[r²SCAN] orthorhombic ZrPtAl2 (Cmcm, #63): ρ × λ (worst axis) = 19.9 ×10⁻¹⁶ Ω m²
[r²SCAN] NbVCu2Si4 (P4mm): N(EF) = 0.16 per eV per atom
[r²SCAN] Sr2IrPt3Sn4 (P-4m2): free-carrier plasma energy without interband screening = 4.10 eV, smallest principal value of unscreened ħω_p = 1.95 eV, position of the lowest plasmon resonance = 12.56 eV, LSPR quality factor −ε′/ε″ (λ = 633 nm) = 0.63, solar absorptance of an opaque sample = 38 %, visible light transmission (VLT) through a 10 nm film = 36 %
[r²SCAN] tetragonal SrCa4La (P4/mmm, #123): reflectivity for light of wavelength 450 nm = 58 %, reflectivity for light of wavelength 550 nm = 68 %, reflectivity for light of wavelength 633 nm = 68 %, reflectivity for light of wavelength 650 nm = 69 %
[r2SCAN+rVV10 shifted to the HSE06 gap] monoclinic Pt2TiS6 (C2/m, #12): theoretical onset energy in excess of the band gap Eg = 0.26 eV, direct absorption onset at α = 10 μm⁻¹ = 1.74 eV, ideal PCE at 0.5 μm absorber thickness (direct transitions only) = 26.9 %
[r²SCAN] tetragonal Y3Ir2Pd (P4/mmm, #123): ΔEf = -0.89 eV atom⁻¹
[r²SCAN] orthorhombic ScZrIr (Pnma, #62): Zr quadrupolar coupling constant CQ (absolute value) = 12.2 MHz, highest-frequency Zr NQR line = 3.39 MHz
[r²SCAN] Pd5PtIn2 (Pbam): number of electrons in occupied 4d states per Pd atom = 9.3, mean energy of the filled palladium 4d states measured from the Fermi level = -2.54 eV, number of electrons in occupied 5d states per Pt atom = 9.1, mean energy of the filled platinum 5d states measured from the Fermi level = -2.74 eV, number of electrons in occupied 5s states per In atom = 1.1, mean energy of the filled indium 5s states measured from the Fermi level = -6.04 eV
[r²SCAN] trigonal TlScSnF6 (P3, #143): convex hull distance ΔE_hull = 65 meV/atom, cohesive energy per atom = 4.71 eV atom⁻¹, density ρ = 5.10 g/cm^3, heat of formation with spin-orbit effects included = -3.055 eV atom⁻¹
[r²SCAN] rhombohedral Tl2PbMo2O8 (R-3m, #166): number of electrons in occupied 6s states per Tl atom = 1.8, thallium 6s band centre (filled states only, valence band top at zero) = -2.37 eV, number of electrons in occupied 6p states per Tl atom = 0.5, thallium 6p band centre (filled states only, valence band top at zero) = -3.21 eV, number of electrons in occupied 6s states per Pb atom = 1.9, lead 6s band centre (filled states only, valence band top at zero) = -5.48 eV
[r2SCAN+rVV10] monoclinic La6As2PCl3 (C2/m, #12): nearest-neighbour La–P distance = 2.89 angstrom, nearest-neighbour La–As distance = 2.96 angstrom, nearest-neighbour La–Cl distance = 3.05 angstrom
[r2SCAN+rVV10] C8H6N6O5 (P-1): convex hull distance ΔE_hull = 567 meV/atom, cohesive energy per atom = 4.78 eV atom⁻¹, density ρ = 1.77 g/cm^3